AlN (P63mc) with Sn on 1.39% of the Al sites (6.7×10²⁰ cm⁻³), periodic array of neutral dopants, at the undoped r2SCAN lattice, no spin-orbit coupling; TASK on r2SCAN geometries (remark: not checked against measurements); computed ⟨E⟩ − E$_v$ of the minority-spin impurity band in the bandgap 4.97 eV; computed lower edge of the minority-spin impurity band in the gap relative to the VBM 4.85 eV; computed highest energy of the dopant-induced gap band in the minority spin channel with respect to the VBM 5.01 eV; degree of filling of the minority-spin dopant band in the forbidden gap 0.0 %; Sn-projected weight of the in-gap impurity band (minority spin) 31 %; projection of the spin-down (minority) in-gap impurity band onto the atoms adjacent to Sn 52 %
orthorhombic Pmc2₁ MgZnO$_2$ with W at 1.3×10²¹ cm⁻³ on 6.25% of Mg sites, ordered alloy, periodic array of neutral dopants, at the undoped r2SCAN lattice, site symmetry m, no spin-orbit coupling; LAK on r2SCAN geometries (remark: not checked against measurements; another form is close in energy, and other methods may prefer it); computed ⟨E⟩ − E$_v$ of the minority-spin impurity band in the bandgap 2.77 eV; computed lower edge of the minority-spin impurity band in the gap relative to the VBM 2.38 eV; computed highest energy of the dopant-induced gap band in the minority spin channel with respect to the VBM 2.87 eV; degree of filling of the minority-spin dopant band in the forbidden gap 100 %; W-projected weight of the in-gap impurity band (minority spin) 25 %; projection of the spin-down (minority) in-gap impurity band onto the atoms adjacent to W 15 %
P-doped 2H-MoTe$_2$ (P63/mmc) with 1% of Te sites substituted (2.6×10²⁰ cm⁻³), bulk layered crystal, periodic array of neutral dopants, at the undoped r2SCAN+rVV10 lattice, no spin-orbit coupling; r2SCAN on r2SCAN+rVV10 geometries (remark: not checked against measurements; the valence band edge is ill-defined); computed ⟨E⟩ − E$_v$ of the minority-spin impurity band in the bandgap 0.27 eV; computed lower edge of the minority-spin impurity band in the gap relative to the VBM 0.25 eV; computed highest energy of the dopant-induced gap band in the minority spin channel with respect to the VBM 0.28 eV; degree of filling of the minority-spin dopant band in the forbidden gap 1 %; P-projected weight of the in-gap impurity band (minority spin) 16 %; projection of the spin-down (minority) in-gap impurity band onto the atoms adjacent to P 19 %
Sn-doped 2H-MoS$_2$ (P63/mmc) with 4.17% of Mo sites substituted (7.7×10²⁰ cm⁻³), bulk layered crystal, periodic array of neutral dopants, at the undoped r2SCAN+rVV10 lattice, site symmetry mm2, no spin-orbit coupling; LAK on r2SCAN+rVV10 geometries (remark: not checked against measurements; another form is close in energy, and other methods may prefer it; the valence band edge is ill-defined); computed ⟨E⟩ − E$_v$ of the minority-spin impurity band in the bandgap 0.20 eV; computed lower edge of the minority-spin impurity band in the gap relative to the VBM 0.08 eV; computed highest energy of the dopant-induced gap band in the minority spin channel with respect to the VBM 0.36 eV; degree of filling of the minority-spin dopant band in the forbidden gap 0.0 %; Sn-projected weight of the in-gap impurity band (minority spin) 3 %; projection of the spin-down (minority) in-gap impurity band onto the atoms adjacent to Sn 7 %
cubic BN (F-43m) with Zn on 3.12% of the B sites (2.7×10²¹ cm⁻³), periodic array of neutral dopants, at the undoped r2SCAN lattice, no spin-orbit coupling; HSE06 on r2SCAN geometries (remark: not checked against measurements; its carriers are neither clearly free nor bound; the valence band edge is ill-defined); computed ⟨E⟩ − E$_v$ of the minority-spin impurity band in the bandgap 0.46 eV; computed lower edge of the minority-spin impurity band in the gap relative to the VBM 0.33 eV; computed highest energy of the dopant-induced gap band in the minority spin channel with respect to the VBM 0.68 eV; degree of filling of the minority-spin dopant band in the forbidden gap 52 %; Zn-projected weight of the in-gap impurity band (minority spin) 17 %; projection of the spin-down (minority) in-gap impurity band onto the atoms adjacent to Zn 39 %
4H-SiC:Mg (P63mc, 1.56% of Si sites, [Mg] = 7.6×10²⁰ cm⁻³), periodic array of neutral dopants, site beside 4 C (quasi-cubic), at the undoped r2SCAN lattice, site symmetry 3m, no spin-orbit coupling; r2SCAN (remark: not checked against measurements; another form is close in energy, and other methods may prefer it; the valence band edge is ill-defined); computed ⟨E⟩ − E$_v$ of the minority-spin impurity band in the bandgap 0.28 eV; computed lower edge of the minority-spin impurity band in the gap relative to the VBM 0.02 eV; computed highest energy of the dopant-induced gap band in the minority spin channel with respect to the VBM 0.51 eV; degree of filling of the minority-spin dopant band in the forbidden gap 33 %; Mg-projected weight of the in-gap impurity band (minority spin) 5 %; projection of the spin-down (minority) in-gap impurity band onto the atoms adjacent to Mg 43 %
Ge-substituted InAlP$_2$ (P-4m2, 3.12% of Al atoms replaced, dopant density 3.4×10²⁰ cm⁻³), ordered alloy, periodic array of neutral dopants, at the undoped r2SCAN lattice, no spin-orbit coupling; r2SCAN (remark: not checked against measurements); computed ⟨E⟩ − E$_v$ of the minority-spin impurity band in the bandgap 1.87 eV; computed lower edge of the minority-spin impurity band in the gap relative to the VBM 1.62 eV; computed highest energy of the dopant-induced gap band in the minority spin channel with respect to the VBM 1.95 eV; degree of filling of the minority-spin dopant band in the forbidden gap 5 %; Ge-projected weight of the in-gap impurity band (minority spin) 27 %; projection of the spin-down (minority) in-gap impurity band onto the atoms adjacent to Ge 39 %
heavily tellurium-doped β-Ga$_2$O$_3$ (C2/m) with dopants occupying 4.17% of the gallium sites (1.6×10²¹ atoms/cm³), periodic array of neutral dopants, site beside 6 O, at the undoped r2SCAN lattice, site symmetry m, no spin-orbit coupling; TASK on r2SCAN geometries (remark: not checked against measurements; another form is close in energy, and other methods may prefer it); computed ⟨E⟩ − E$_v$ of the minority-spin impurity band in the bandgap 1.46 eV; computed lower edge of the minority-spin impurity band in the gap relative to the VBM 1.24 eV; computed highest energy of the dopant-induced gap band in the minority spin channel with respect to the VBM 1.54 eV; degree of filling of the minority-spin dopant band in the forbidden gap 100 %; Te-projected weight of the in-gap impurity band (minority spin) 26 %; projection of the spin-down (minority) in-gap impurity band onto the atoms adjacent to Te 62 %